With r2SCAN with HSE06's shift, we obtain for amorphous IZO (In:Zn = 83:17) (remark: a learned potential made the glass) a refractive index at 633 nm of 2.171.

With r2SCAN with HSE06's shift, we obtain for amorphous In-Sn-Zr-O (cation ratio In:Sn:Zr = 54:29:17) (remark: a learned potential made the glass) a refractive index at 633 nm of 2.092.

With r2SCAN with HSE06's shift, we obtain for amorphous Hf-doped In2O3 (23 cation % Hf) (remark: a learned potential made the glass) a refractive index at 633 nm of 2.101.

With r2SCAN with HSE06's shift, we obtain for amorphous Sn-Hf-Ga-O (cation ratio Sn:Hf:Ga = 54:26:20) (remark: a learned potential made the glass) a refractive index at 633 nm of 2.031.